At the r2SCAN+D3(BJ) level, C₁₆H₈N₂ (P1̄) (external pressure of 3 GPa) shows a theoretical minimum direct band gap of 1.330 eV. According to r²SCAN, Cd8SeS3Te4 (Pm) has a theoretical minimum direct band gap of 0.444 eV. At the LDA level, thiourea (CH₄N₂S) phase VI (Pnma) (external pressure of 2 GPa) shows a theoretical minimum direct band gap of 2.997 eV. At the LDA level, C₆H₁₄S₅ (C2) (external pressure of 3 GPa) shows a theoretical minimum direct band gap of 3.203 eV.